First-principles data

## AuFe4 (I4/m)
DFT (r2SCAN) results
CIELAB lightness L*: 79
CIELAB red-green coordinate a*: 3
CIE b*: 3
chroma in the CIE L*a*b* colour space: 4

## AlScGe (Pnma)
DFT (r2SCAN) results
CIELAB lightness L*: 77
CIELAB red-green coordinate a*: 1
CIE b*: 0.00
chroma in the CIE L*a*b* colour space: 1

## Sn3NiY3Ge2 (P-62m)
DFT (r2SCAN) results
CIELAB lightness L*: 79
CIELAB red-green coordinate a*: -3
CIE b*: 3
chroma in the CIE L*a*b* colour space: 4

## MnWVTi (F-43m)
DFT (r2SCAN) results
CIELAB lightness L*: 82
CIELAB red-green coordinate a*: -3
CIE b*: 3
chroma in the CIE L*a*b* colour space: 4

## Zn9Ir2Sr (I4_1/amd)
DFT (r2SCAN) results
CIELAB lightness L*: 80
CIELAB red-green coordinate a*: 2
CIE b*: -1
chroma in the CIE L*a*b* colour space: 2

## NbMnS4 (C2/m)
r²SCAN+rVV10 results
CIELAB lightness L*: 69
CIELAB red-green coordinate a*: -1
CIE b*: 6
chroma in the CIE L*a*b* colour space: 6

## AuSc3N (Pm-3m)
DFT (r2SCAN) results
CIELAB lightness L*: 74
CIELAB red-green coordinate a*: -9
CIE b*: 8
chroma in the CIE L*a*b* colour space: 12

## YPd4Ga2Al (R-3m)
DFT (r2SCAN) results
CIELAB lightness L*: 83
CIELAB red-green coordinate a*: 4
CIE b*: 20
chroma in the CIE L*a*b* colour space: 21

## Ti2TaAu (P4/mmm)
DFT (r2SCAN) results
CIELAB lightness L*: 78
CIELAB red-green coordinate a*: 1
CIE b*: 5
chroma in the CIE L*a*b* colour space: 5

## CuNiSc2 (P4/mmm)
DFT (r2SCAN) results
CIELAB lightness L*: 68
CIELAB red-green coordinate a*: -1
CIE b*: 1
chroma in the CIE L*a*b* colour space: 1

## Ba2Ni2Al (C2/c)
DFT (r2SCAN) results
CIELAB lightness L*: 78
CIELAB red-green coordinate a*: 1
CIE b*: 2
chroma in the CIE L*a*b* colour space: 2

## Ga2PtSrSi (Imm2)
DFT (r2SCAN) results
CIELAB lightness L*: 77
CIELAB red-green coordinate a*: -4
CIE b*: -3
chroma in the CIE L*a*b* colour space: 5

## Zn3RhY2 (Cm)
DFT (r2SCAN) results
CIELAB lightness L*: 81
CIELAB red-green coordinate a*: 2
CIE b*: 5
chroma in the CIE L*a*b* colour space: 5

## MgZrIr (Pnma)
DFT (r2SCAN) results
CIELAB lightness L*: 76
CIELAB red-green coordinate a*: 0.00
CIE b*: 3
chroma in the CIE L*a*b* colour space: 3

## Ir4Ca2GeSi3 (P-4m2)
DFT (r2SCAN) results
CIELAB lightness L*: 79
CIELAB red-green coordinate a*: 2
CIE b*: 6
chroma in the CIE L*a*b* colour space: 6

## ZrAuZn11 (C2/m)
DFT (r2SCAN) results
CIELAB lightness L*: 79
CIELAB red-green coordinate a*: 4
CIE b*: -2
chroma in the CIE L*a*b* colour space: 4